DFT results

BaSrTa2N2O4 (space group Cm) by r²SCAN -> CBM effective mass 0.48 m_e